Calculated properties

TiNbN2 in P-6m2, (11-20) surface, 5.8 Å film; DFT-PBEsol; average nearest-neighbor distance ⟨dNN⟩: 2.032 Å; slab thickness between the outermost nuclei: 4.218 Å; shortest interatomic contact: 1.942 Å
triclinic Ta5NbC3 in P1, neutral Ta vacancy (VTa) (site 2 of 5), relative to the pure elements, supercell of 36 atoms; DFT (r2SCAN); energy of formation: 5.54 eV
(001) orthorhombic Ta2VC3 surface in Immm, 18.3-Å-thick slab; DFT-PBE (remark: doubtful: it includes the strain energy of another functional's geometry); surface energy per unit area: 3.38 J m⁻²
(11-20) rhombohedral Ni2Cu5 surface in R-3m, 5.1-Å-thick slab; DFT-PBE; average nearest-neighbor distance ⟨dNN⟩: 2.443 Å; slab thickness between the outermost nuclei: 3.699 Å; shortest interatomic contact: 2.390 Å
Ta2NbN3 in P-6, neutral Ta-on-Nb antisite, 36-atom cell; revPBE; density of states N(E) averaged over approximately EF ± 0.4 eV: 0.119 states/eV per atom
(110) thortveitite-type indium disilicate surface, 15.6-Å-thick slab; SevenNet-0 (machine-learned potential); surface energy per unit area: 0.74 J m⁻²
ordered Ga0.5Al0.5Te, neutral Al-on-Ga antisite defect (AlGa) in a sheet, in-plane strain εxx = εyy = -0.8%, 36 atoms per cell, elemental reference states; PET-OMat-S (machine-learned potential); energy of formation: 0.00 eV
hcp iridium, neutral monovacancy (VIr), 36-atom supercell; DFT-PBEsol; density of states N(E) averaged over approximately EF ± 0.4 eV: 1.155 states/eV per atom
orthorhombic CoAuIn2 in Cmmm; DFT-PBE; density of states N(E) averaged over approximately EF ± 0.4 eV: 0.672 states/eV per atom; spin polarization near the Fermi level: -41.26 %
(100) monoclinic Sc5AlN6 surface in C2/m, 6.7-Å-thick slab; DFT-PBE; calculated electronic band gap: 0.49 eV
monoclinic MgPb3I8 in P2/m, freestanding sheet, 1L; PBE0@PBE; calculated electronic band gap: 4.08 eV
cubic HfNi5 in F-43m, Pd incorporated on the Ni sublattice (PdNi) (16-fold site), 1 in every 20 substituted; DFT-PBEsol (remark: doubtful); density of states N(E) averaged over approximately EF ± 0.4 eV: 1.046 states/eV per atom
(100) α-ThSi2-type lanthanum disilicide surface, 10.7-Å-thick slab; r2SCAN+SOC; work function: 3.47 eV
rhombohedral indium fluoride in R-3c, Zn incorporated on the In sublattice (ZnIn), 1 in every 8 substituted; DFT-PBEsol; calculated widest gap in the density of states around EF: 3.664 eV; calculated E_LUMO − E_HOMO: 0.000 eV [experiment: undoped InF3 (R-3c): band gap 8.2 eV]
MnAlGe, (100) film, about 8 Å thick, with Hf for the outermost Mn; DFT (r2SCAN); calculated electronic band gap: 0.00 eV
monoclinic ordered Si0.5Ge0.5 in Pm, neutral Si-on-Ge antisite defect (SiGe) (site 8 of 8), 32-atom supercell, Si-rich conditions; PET-MAD-S 1.6 (machine-learned potential); energy of formation: 0.03 eV
(11-20) trigonal lanthanum yttrium sulfide surface in P3m1, 6.7-Å-thick slab; DFT-PBEsol; surface energy per unit area: 0.77 J m⁻²
rhombohedral K2BiSbO6 in R3; mBJ; conduction-band effective mass: 0.83 m0
arsenic triiodide, Cd incorporated on the As sublattice (CdAs) in a sheet, 1 in every 8 substituted; DFT-PBEsol; a: 7.069 Å; vertical height h between the lowest and highest atoms: 3.438 Å; average distance from the dopant site to its 6 nearest neighbors: 2.940 Å; change in the in-plane area per atom: -0.663 %
monoclinic InSc2AlO6 in Cm; DFT-PBE; V/N: 12.8 Å³/atom
rhombohedral Sc2InAl2N5 in R-3m, Cd incorporated on the Al sublattice (CdAl), 1 in every 8 substituted; DFT-PBE; net spin magnetisation per cell: 0.997 μB; maximum local spin moment: 0.142 μB
tin diselenide, freestanding sheet; DFT-PBE; EA: 5.15 eV
MoW3O12 in Im-3m; RPBE (remark: doubtful: it includes the strain energy of another functional's geometry); formation energy per atom: -1.89 eV per atom
(001) B27 titanium monosilicide surface, 10.0-Å-thick slab; DFT-PBE; density of states N(E) averaged over approximately EF ± 0.2 eV: 0.872 states/eV per atom
monoclinic HfVO4 in P2_1; hybrid DFT (HSE06); magnetic moment per atom: 0.17 Bohr magnetons per atom
TiSeTe, sheet; HSEsol (remark: doubtful); EA: 5.00 eV
monoclinic ordered Sb2Se0.5S2.5 in Cm, freestanding sheet, 3 monolayers; r2SCAN+D4 (remark: doubtful); IP: 5.14 eV
hexagonal TiSiC2 in P6_3mc; hybrid DFT (HSE06); calculated electronic band gap: 2.01 eV
trigonal InGaAlP3 in P3m1; WC (remark: doubtful: it includes the strain energy of another functional's geometry); formation energy per atom: -0.38 eV per atom
(001) orthorhombic Ti2NbN3 surface in Immm, 9.1-Å-thick slab; DFT (r2SCAN); density of states N(E) averaged over approximately EF ± 0.2 eV: 0.411 states/eV per atom
(110) tetragonal silica surface in I-4, 18.8-Å-thick slab; DFT-PBE; EA: 4.33 eV [experiment: SiO2 (phase not stated): electron affinity 0.9 eV]
2H-tungsten disulfide in P6_3/mmc, freestanding sheet, 1L; PET-OMAD-S (machine-learned potential) (remark: doubtful: it includes the strain energy of another functional's geometry); formation energy per atom: -0.90 eV per atom